SevenNet-0 (machine-learned potential) predicts that orthorhombic BaAl$_{2}$TiO$_{6}$ (space group #44) has a formation energy per atom of -2.80 eV per atom.